DFT results

r²SCAN run on MgZnO2 [Pmc21], Sn on Mg's site, an ordered alloy finished: Bader charge of the Sn atom (defect charge +2) = 2.40 e, Bader charge of the Sn atom (defect charge +1) = 2.01 e, Bader charge of the Sn atom (defect charge 0) = 1.39 e
r2SCAN+rVV10 run on clean (110) face of InAs, neutral Sn atom on In's site, periodic surface cell, 1.57 nm² finished: Bader charge of the Sn atom (in the top atomic layer) = 0.61 e, Bader charge of the Sn atom (in the second atomic layer) = 0.80 e, Bader charge of the Sn atom (in the third atomic layer) = 0.79 e, Bader charge of the Sn atom (in the fourth atomic layer) = 0.79 e, Bader charge of the Sn atom (in the sixth atomic layer) = 0.78 e
r²SCAN run on rhombohedral barium titanium oxide [R3m], Sn_Ba defect finished: Bader charge of the Sn atom (defect charge +2) = 2.38 e, Bader charge of the Sn atom (defect charge 0) = 1.45 e
r2SCAN+rVV10 run on fluorinated rutile SnO2(110), with 9.3 F per nm², top Sn atom (originally bonded to 5 O and 1 F) carrying 4 SCH3 (the surface has 4 F fewer), 1.29 nm² cell (remark: a state may be metastable; sensitive to the slab's thickness) finished: Bader charge of the Sn atom = 1.75 e, total Bader charge of the ligands = -1.18 e, outward displacement of the Sn atom = 2.56 Å, length of the Sn atom's shortest bond to the surface = 2.15 Å, number of the Sn atom's remaining bonds to the surface = 1